Relaxed structures from a DFT study of C on As's site at the As core of the 30° Shockley partial in BAs (F-43m)

They can include metastable forms and reference structures, such as a clean host or a free molecule. Learned potentials proposed many of the starting structures, and made any amorphous part.

The defect in the dipole's cell (As287B288C, charge -1), relaxed in r2SCAN:
576
Lattice="18.0959 -16.6167 0.8433 17.1672 16.6167 -0.6945 0 0 13.5337" pbc="T T T"
As 10.555 7.95 -0.266
As 22.32 7.954 -0.151
B 12.53 8.636 -0.168
B 24.245 8.686 -0.231
B 14.572 3.103 -0.058
As 14.525 5.176 -0.114
As 20.4 5.186 -0.093
B 16.482 5.867 -0.092
B 22.337 5.889 -0.139
As 16.468 7.938 -0.105
B 18.423 8.629 -0.1
As 12.549 10.72 -0.147
As 18.431 10.697 -0.077
B 14.526 11.398 -0.084
B 20.378 11.385 -0.104
As 20.472 13.444 -0.088
As 18.508 2.417 -0.02
B 20.443 3.116 -0.047
As 14.579 13.473 -0.016
B 16.555 14.164 0.006
As 10.883 -0.393 0.142
As 16.658 -0.351 0.087
B 12.782 0.327 0.073
B 18.589 0.344 0.066
B 10.882 -2.474 0.232
B 22.654 -2.405 0.223
B 5.33 -2.617 0.329
As 24.711 -5.853 0.38
B 9.044 -5.301 0.407
As 8.975 -3.291 0.367
As 26.69 -3.016 0.422
As 7.067 -5.867 0.466
B 26.684 -5.129 0.471
As 5.246 -0.435 0.698
B 28.712 -2.373 0.775
B 3.365 0.322 0.819
As 34.78 -0.359 0.971
B 32.863 0.352 1.018
As 3.559 2.414 1.005
B 5.555 3.112 1.084
As 28.857 -0.293 1.156
As 5.595 5.188 1.16
B 29.115 3.188 1.295
As 29.138 5.237 1.322
B 7.581 5.854 1.32
B 25.246 5.932 1.437
As 25.229 7.988 1.439
B 9.567 8.661 1.391
As 9.644 2.36 1.498
As 27.181 2.528 1.486
As 11.563 5.169 1.495
As 23.32 5.204 1.539
As 13.519 7.945 1.54
As 21.434 2.426 1.645
B 11.603 3.088 1.564
B 23.359 3.135 1.582
As 17.469 5.176 1.61
B 13.529 5.866 1.558
B 19.417 5.869 1.599
As 19.398 7.936 1.587
B 15.486 8.631 1.583
B 21.344 8.628 1.556
As 15.5 10.707 1.608
As 21.347 10.689 1.57
B 17.465 11.393 1.623
As 8.088 -0.583 1.742
B 21.53 0.353 1.728
As 15.571 2.411 1.661
B 17.516 3.105 1.659
As 17.53 13.466 1.674
B 19.506 14.156 1.651
B 17.755 -13.477 1.844
As 13.735 -0.363 1.799
As 19.598 -0.347 1.76
As 25.398 -0.291 1.753
B 9.892 0.306 1.804
B 15.669 0.34 1.768
As 15.796 -14.174 1.854
As 17.8 -11.404 1.907
B 19.763 -10.717 1.924
As 19.78 -8.64 1.949
B 15.864 -7.944 1.945
As 15.847 -5.876 1.933
B 17.794 -5.184 1.922
As 11.878 -3.143 1.933
As 17.747 -3.113 1.872
B 13.814 -2.434 1.877
B 19.693 -2.419 1.869
B 13.914 -10.696 1.958
As 13.917 -8.634 1.976
B 21.744 -7.95 1.992
As 21.737 -5.871 1.974
B 11.937 -5.209 1.989
B 23.7 -5.172 2.036
As 23.667 -3.091 1.965
B 25.621 -2.355 2.022
As 25.695 -8.662 2.14
B 10.02 -7.974 2.078
As 10.009 -5.928 2.083
B 8.068 -2.586 2.084
As 27.68 -5.854 2.208
B 6.128 -5.252 2.214
As 6.131 -3.21 2.174
B 27.168 0.574 2.174
B 29.667 -5.192 2.377
B 6.342 0.293 2.395
As 29.711 -3.111 2.452
B 31.717 -2.44 2.527
As 2.4 -0.37 2.496
B 0.478 0.343 2.547
As 31.909 -0.354 2.696
B 30.031 0.351 2.776
As 6.554 2.37 2.762
As 30.083 2.455 2.927
B 28.167 5.926 3.035
B 8.574 3.023 3.093
B 26.206 3.296 3.136
As 8.577 5.134 3.057
As 26.203 5.302 3.128
As 10.555 7.951 3.118
B 10.554 5.852 3.151
B 22.342 5.879 3.245
As 22.321 7.942 3.235
B 12.53 8.638 3.217
B 24.265 8.635 3.173
As 12.547 10.725 3.24
As 12.616 2.4 3.305
As 24.325 2.464 3.278
B 14.57 3.102 3.329
B 20.449 3.11 3.335
As 14.524 5.176 3.271
As 20.402 5.18 3.29
B 16.481 5.866 3.292
As 16.467 7.939 3.279
B 18.423 8.627 3.283
As 18.434 10.699 3.305
B 14.526 11.4 3.303
B 20.389 11.385 3.284
As 20.429 13.456 3.333
B 18.609 0.343 3.444
B 24.361 0.372 3.391
As 18.512 2.415 3.362
As 14.58 13.476 3.37
B 16.562 14.166 3.391
As 18.709 -14.182 3.523
B 20.686 -13.487 3.546
B 16.752 -2.423 3.549
As 16.675 -0.351 3.465
As 22.475 -0.334 3.459
B 12.733 0.33 3.48
B 14.851 -13.464 3.574
As 14.881 -11.395 3.629
As 20.736 -11.411 3.615
B 16.832 -10.707 3.609
As 16.841 -8.636 3.633
B 18.796 -7.948 3.637
As 18.782 -5.875 3.624
B 14.864 -5.189 3.624
B 20.737 -5.185 3.645
As 14.813 -3.121 3.573
As 20.691 -3.112 3.588
B 10.916 -2.462 3.642
B 22.639 -2.405 3.61
As 10.8 -0.396 3.552
B 22.711 -10.725 3.68
As 11 -8.648 3.743
As 22.733 -8.641 3.702
B 12.941 -7.948 3.679
As 12.926 -5.886 3.668
B 24.707 -7.952 3.797
As 24.713 -5.855 3.763
B 9.027 -5.241 3.793
As 9.007 -3.176 3.789
As 26.705 -3.03 3.8
As 7.087 -5.928 3.882
B 26.69 -5.136 3.852
B 5.212 -2.483 3.954
B 27.23 0.571 3.999
B 28.741 -2.389 4.137
As 5.344 -0.399 4.092
B 3.42 0.336 4.18
As 34.761 -0.357 4.379
As 28.989 -0.315 4.417
B 32.837 0.35 4.43
As 3.563 2.422 4.382
B 5.561 3.096 4.453
As 5.6 5.181 4.535
B 29.135 3.196 4.646
As 27.212 2.522 4.717
As 29.144 5.241 4.696
B 7.583 5.851 4.702
B 9.567 8.662 4.776
As 9.619 2.351 4.889
As 11.558 5.163 4.881
As 23.318 5.201 4.934
B 13.526 5.862 4.942
B 25.248 5.921 4.856
As 13.518 7.942 4.924
As 25.237 7.967 4.854
B 21.343 8.622 4.941
As 25.525 -0.276 5.012
As 15.576 2.412 5.042
As 21.428 2.424 5.038
B 11.592 3.08 4.95
B 17.519 3.106 5.041
B 23.353 3.134 4.974
As 17.47 5.176 4.993
B 19.417 5.867 4.982
As 19.397 7.934 4.971
B 15.485 8.628 4.967
As 15.502 10.704 4.991
As 21.342 10.683 4.962
B 17.468 11.391 5.009
B 15.683 0.341 5.139
B 21.51 0.351 5.137
As 17.518 13.465 5.068
B 19.479 14.158 5.058
As 15.79 -14.174 5.245
B 17.751 -13.476 5.233
As 13.759 -0.362 5.166
As 19.585 -0.348 5.163
B 9.793 0.297 5.247
As 17.797 -11.403 5.292
B 13.917 -10.693 5.338
B 19.761 -10.714 5.308
As 19.78 -8.638 5.333
B 15.864 -7.943 5.329
As 15.846 -5.875 5.318
B 17.793 -5.185 5.307
As 11.911 -3.145 5.324
As 17.742 -3.114 5.257
As 23.68 -3.079 5.343
B 13.835 -2.434 5.262
B 19.688 -2.42 5.256
As 13.918 -8.632 5.359
B 21.745 -7.948 5.377
As 10.015 -5.934 5.45
As 21.74 -5.867 5.357
B 11.945 -5.211 5.368
B 23.707 -5.165 5.417
B 25.646 -2.342 5.385
As 25.696 -8.663 5.523
B 10.023 -7.981 5.451
B 8.044 -2.569 5.546
As 27.677 -5.852 5.595
B 6.116 -5.258 5.602
As 6.117 -3.21 5.648
B 29.662 -5.186 5.766
As 29.703 -3.1 5.847
B 31.707 -2.433 5.919
As 8.033 -0.567 5.913
As 2.424 -0.365 5.864
B 0.506 0.347 5.916
B 6.231 0.323 5.855
As 31.815 -0.341 6.11
B 29.863 0.384 6.198
As 6.528 2.387 6.163
As 30.034 2.467 6.317
As 8.573 5.136 6.444
B 28.173 5.914 6.419
B 8.565 3.029 6.483
B 26.267 3.126 6.513
As 26.238 5.211 6.513
B 10.552 5.851 6.536
As 10.555 7.95 6.501
B 22.336 5.881 6.631
As 22.318 7.943 6.622
B 12.531 8.636 6.599
B 24.257 8.645 6.556
As 12.55 10.721 6.62
B 24.511 0.385 6.74
As 12.626 2.401 6.686
As 18.507 2.415 6.748
As 24.347 2.446 6.655
B 14.575 3.105 6.711
B 20.442 3.113 6.721
As 14.527 5.178 6.654
As 20.398 5.181 6.675
B 16.483 5.867 6.676
As 16.467 7.939 6.664
B 18.423 8.627 6.669
As 18.432 10.698 6.693
B 14.529 11.399 6.684
B 20.385 11.383 6.676
As 20.416 13.453 6.735
As 22.557 -0.334 6.82
B 12.795 0.331 6.844
B 18.589 0.342 6.834
As 14.588 13.474 6.755
B 16.572 14.166 6.784
As 18.717 -14.179 6.904
B 20.691 -13.484 6.928
B 16.749 -2.424 6.938
As 10.902 -0.39 6.918
As 16.658 -0.352 6.855
B 14.829 -13.471 6.961
As 14.872 -11.398 7.013
As 20.739 -11.41 6.998
B 16.828 -10.71 6.994
As 16.84 -8.637 7.016
B 18.796 -7.948 7.021
As 18.784 -5.874 7.007
B 14.861 -5.19 7.01
B 20.74 -5.181 7.028
As 14.811 -3.121 6.966
As 20.698 -3.107 6.969
B 10.933 -2.475 7.022
B 22.653 -2.405 6.99
B 22.715 -10.732 7.062
As 10.995 -8.647 7.13
As 22.735 -8.645 7.084
B 12.939 -7.951 7.065
As 12.921 -5.887 7.056
As 24.711 -5.854 7.146
B 24.707 -7.953 7.18
B 9.051 -5.304 7.167
B 26.684 -5.13 7.238
As 9.048 -3.286 7.165
As 26.69 -3.016 7.188
As 7.088 -5.931 7.269
B 5.184 -2.479 7.412
B 28.714 -2.373 7.541
As 5.231 -0.381 7.522
B 3.35 0.347 7.599
As 34.786 -0.357 7.742
B 32.867 0.351 7.786
As 3.549 2.428 7.776
As 28.857 -0.293 7.922
B 5.554 3.1 7.855
As 5.597 5.182 7.927
B 29.116 3.187 8.062
As 29.138 5.237 8.09
B 7.58 5.851 8.088
B 25.247 5.932 8.218
As 25.231 7.987 8.231
B 9.567 8.66 8.158
As 9.644 2.358 8.268
As 27.181 2.528 8.254
B 11.603 3.088 8.332
As 11.563 5.168 8.263
As 23.32 5.204 8.311
B 13.529 5.866 8.326
As 13.519 7.945 8.308
B 21.345 8.629 8.327
As 15.572 2.412 8.429
As 21.434 2.426 8.413
B 17.517 3.106 8.427
B 23.359 3.135 8.351
As 17.47 5.177 8.378
B 19.417 5.869 8.367
As 19.399 7.937 8.357
B 15.486 8.631 8.352
As 15.501 10.708 8.377
As 21.348 10.691 8.351
B 17.467 11.394 8.397
As 8.092 -0.581 8.517
As 19.598 -0.347 8.528
As 25.398 -0.291 8.519
B 15.672 0.34 8.538
B 21.53 0.353 8.496
As 17.532 13.467 8.47
B 19.512 14.157 8.475
As 15.797 -14.174 8.621
B 17.756 -13.477 8.613
As 17.748 -3.113 8.64
B 19.693 -2.419 8.637
As 13.74 -0.363 8.572
B 9.898 0.305 8.576
As 17.8 -11.404 8.674
B 13.914 -10.697 8.725
B 19.763 -10.717 8.693
As 13.917 -8.634 8.744
As 19.78 -8.64 8.717
B 15.864 -7.944 8.713
As 15.847 -5.876 8.701
As 21.737 -5.871 8.74
B 17.794 -5.185 8.689
As 11.889 -3.144 8.727
As 23.667 -3.091 8.732
B 13.821 -2.434 8.658
B 10.02 -7.973 8.847
B 21.744 -7.951 8.759
B 11.939 -5.21 8.758
B 23.7 -5.172 8.802
B 8.069 -2.588 8.846
B 25.621 -2.355 8.788
As 25.695 -8.663 8.907
As 10.01 -5.926 8.856
B 27.168 0.574 8.94
As 27.68 -5.854 8.975
B 6.128 -5.249 8.984
B 29.667 -5.193 9.144
As 6.136 -3.205 9.089
As 29.711 -3.112 9.217
B 6.345 0.285 9.204
B 31.717 -2.44 9.294
As 2.404 -0.368 9.28
B 0.48 0.343 9.322
As 31.909 -0.354 9.462
B 30.031 0.351 9.543
As 6.551 2.364 9.543
As 30.083 2.455 9.694
As 8.576 5.13 9.826
B 28.167 5.927 9.803
B 8.57 3.017 9.864
B 26.207 3.294 9.906
As 26.204 5.3 9.901
B 10.551 5.849 9.919
As 10.554 7.949 9.885
As 24.325 2.463 10.046
As 14.523 5.174 10.038
B 22.344 5.888 10.014
As 16.468 7.939 10.047
As 22.325 7.955 10.009
B 12.528 8.637 9.985
B 24.255 8.675 9.96
As 12.546 10.723 10.007
As 12.612 2.396 10.074
As 18.514 2.417 10.13
B 14.568 3.101 10.097
B 20.45 3.114 10.103
As 20.405 5.186 10.058
B 16.481 5.867 10.06
B 18.424 8.631 10.052
As 18.436 10.7 10.076
B 14.523 11.399 10.071
B 20.385 11.39 10.064
As 14.572 13.475 10.14
As 16.677 -0.35 10.234
As 22.476 -0.334 10.226
B 12.729 0.327 10.25
B 18.611 0.345 10.213
B 24.361 0.372 10.158
As 20.486 13.451 10.154
B 16.548 14.165 10.167
As 18.71 -14.181 10.294
B 14.852 -13.464 10.341
B 20.687 -13.487 10.322
As 14.818 -3.121 10.347
B 16.756 -2.422 10.319
As 10.794 -0.402 10.327
As 14.881 -11.395 10.396
As 20.736 -11.411 10.386
B 16.832 -10.707 10.377
B 22.711 -10.725 10.447
As 16.842 -8.636 10.4
B 12.942 -7.948 10.447
B 18.797 -7.948 10.404
As 12.925 -5.887 10.438
As 18.782 -5.875 10.391
B 14.864 -5.189 10.393
B 20.737 -5.185 10.412
As 20.692 -3.112 10.355
B 10.88 -2.465 10.428
B 22.64 -2.405 10.377
As 11 -8.646 10.513
As 22.733 -8.641 10.467
As 24.713 -5.855 10.529
B 24.707 -7.952 10.564
B 9.018 -5.23 10.553
B 26.69 -5.136 10.619
As 8.943 -3.17 10.596
As 26.704 -3.03 10.565
As 7.069 -5.863 10.688
B 27.231 0.569 10.764
B 28.74 -2.39 10.903
As 5.374 -0.449 10.924
B 3.441 0.313 10.96
B 5.361 -2.601 11.053
As 34.756 -0.358 11.149
As 28.989 -0.316 11.183
B 32.834 0.35 11.198
As 3.572 2.409 11.152
B 5.562 3.104 11.226
As 5.599 5.185 11.302
B 29.135 3.196 11.413
As 27.213 2.519 11.484
As 29.144 5.241 11.463
B 7.583 5.852 11.468
B 9.566 8.662 11.542
As 11.552 5.156 11.648
B 25.247 5.93 11.623
As 25.232 7.981 11.622
As 9.602 2.331 11.659
B 11.581 3.068 11.718
B 23.353 3.137 11.741
As 23.318 5.204 11.701
B 13.522 5.857 11.709
B 19.425 5.882 11.748
As 13.515 7.938 11.69
As 19.413 7.958 11.737
B 15.482 8.626 11.733
B 21.367 8.668 11.708
As 21.384 10.752 11.731
As 25.525 -0.277 11.779
As 15.577 2.415 11.809
As 21.429 2.426 11.805
B 17.522 3.111 11.808
As 17.476 5.184 11.759
As 15.499 10.701 11.758
B 17.461 11.389 11.776
As 17.51 13.461 11.835
B 19.465 14.145 11.823
As 13.757 -0.361 11.934
As 19.587 -0.347 11.931
B 15.682 0.342 11.906
B 21.511 0.352 11.904
As 15.789 -14.174 12.012
B 17.751 -13.476 12.002
As 17.746 -3.114 12.025
B 13.827 -2.433 12.03
B 19.69 -2.42 12.024
B 9.758 0.26 12.014
As 17.798 -11.404 12.059
B 13.918 -10.693 12.105
B 19.762 -10.715 12.078
As 13.919 -8.632 12.126
As 19.78 -8.638 12.101
B 15.865 -7.943 12.096
B 21.745 -7.948 12.143
As 15.847 -5.875 12.085
As 21.741 -5.867 12.124
B 11.938 -5.21 12.135
B 17.793 -5.184 12.074
As 11.896 -3.143 12.091
As 23.68 -3.08 12.11
B 10.02 -7.973 12.218
As 10.006 -5.926 12.216
B 23.707 -5.165 12.184
B 25.646 -2.343 12.151
As 25.696 -8.663 12.289
As 27.676 -5.852 12.362
B 6.115 -4.914 12.386
C 6.128 -3.208 12.413
B 7.715 -2.677 12.354
B 29.66 -5.186 12.533
As 29.698 -3.101 12.613
As 2.417 -0.377 12.63
B 6.241 0.368 12.631
B 31.698 -2.433 12.685
As 7.977 -0.627 12.681
B 0.504 0.345 12.682
As 31.811 -0.341 12.877
As 6.533 2.406 12.936
B 29.86 0.385 12.965
As 30.034 2.467 13.084
B 8.564 3.035 13.25
As 8.575 5.139 13.21
B 28.173 5.915 13.184
B 26.267 3.124 13.277
As 26.239 5.21 13.274
B 10.551 5.852 13.302
As 24.347 2.446 13.42
B 24.511 0.385 13.506
As 12.621 2.397 13.451
As 22.558 -0.334 13.586
As 18.719 -14.182 13.671
B 14.829 -13.47 13.728
B 20.696 -13.493 13.695
As 14.811 -3.12 13.728
As 20.699 -3.107 13.736
B 16.749 -2.423 13.703
As 14.872 -11.398 13.78
As 20.74 -11.415 13.765
B 16.827 -10.71 13.761
B 22.714 -10.729 13.828
As 16.841 -8.637 13.783
B 12.938 -7.951 13.83
B 18.796 -7.947 13.788
As 12.919 -5.887 13.821
As 18.784 -5.874 13.774
B 14.859 -5.189 13.776
B 20.741 -5.182 13.795
As 10.994 -8.645 13.894
As 22.734 -8.643 13.85
B 24.707 -7.952 13.947
